Computed values

With PBEsol, we obtain for titanium carbide in #194 a C33 of 558.0 GPa and a C44 of 147.0 GPa.
With SCAN, we obtain for TaWN2 in #156 a cell volume per atom of 12.2 Å^3/atom.